formula, method, remark, activation barrier with respect to the separately adsorbed reactants [eV]
NH2* + O* -> NH* + OH* on Ru (0001), optB88-vdW//rev-vdW-DF2, the same calculation in rev-vdW-DF2 missed its lab check, 1.40